Ta2Pd (space group Fmmm) / DFT-HSE06 / bulk modulus: 212 GPa
P4 Sb1 Sc5 (space group Immm) / DFT-PBEsol / bulk modulus: 95 GPa